Calculated properties

compound	symmetry	system	functional	result
FeTa4P	No. 124	-	optB86b-vdW	N(E) within ~0.4 eV of EF 0.844 states/eV per atom
Y6PdPtZn4	Pmmm	2 + 2 superlattice	DFT (r2SCAN)	N(E) within ~0.4 eV of EF 0.612 states/eV per atom
Pb2AgCuNi4	No. 25	1 + 1 superlattice	DFT-LDA	N(E) within ~0.4 eV of EF 0.657 states/eV per atom
Nb2Co3Ge	P63/mmc	-	WC	N(E) within ~0.4 eV of EF 1.196 states/eV per atom
LaRu2AsSi	I4mm	-	DFT (PBEsol)	N(E) within ~0.4 eV of EF 0.446 states/eV per atom
A15 AlMo3	-	-	LAK	N(E) within ~0.4 eV of EF 0.414 states/eV per atom
EuRbO2	No. 166	-	MS-PBEl	N(E) within ~0.4 eV of EF 0.598 states/eV per atom; electron spin polarization in an energy window around EF 100 %; largest atomic spin magnetic moment 6.068 μB
CdZnS2	No. 123	3 + 3 superlattice	DFT-LDA	N(E) within ~0.4 eV of EF 0.303 states/eV per atom
Ru2Al3	I4/mmm	-	DFT (r2SCAN)	N(E) within ~0.4 eV of EF 0.287 states/eV per atom
Nb2CaSrO6	No. 123	2 + 2 superlattice	hybrid DFT (HSE06)	N(E) within ~0.4 eV of EF 0.214 states/eV per atom
Nb3Ti3Si2	No. 11	2 + 2 superlattice	DFT (PBEsol)	N(E) within ~0.4 eV of EF 0.873 states/eV per atom
In2Cu5Ir5	P2/m	1 + 1 superlattice	DFT-LDA	N(E) within ~0.4 eV of EF 1.089 states/eV per atom